bare CoSi2(111), ending in a Si-Co-Si trilayer, Al atom (in CH3Al; bonded to C, and to 3 Si and 3 Co of the surface) of reacted AlMe3 (split into CH3Al (on Co and Si) and 2 × CH3 (on Si)), coverage 0.91 per nm²
functional: r²SCAN ΔSCF on r²SCAN+rVV10 geometries
remark: not checked against measurements; other products may be lower
core-level Al 2p3/2 binding-energy shift (relative to Al bonded to 3 C in gaseous AlMe3, after adding the adsorbate-free surface's work function): -1.45 eV
initial-state part of the Al 2p3/2 shift (relative to Al bonded to 3 C in gaseous AlMe3, after adding the adsorbate-free surface's work function): 1.81 eV
final-state (screening) part of the Al 2p3/2 shift (relative to Al bonded to 3 C in gaseous AlMe3, after adding the adsorbate-free surface's work function): -3.26 eV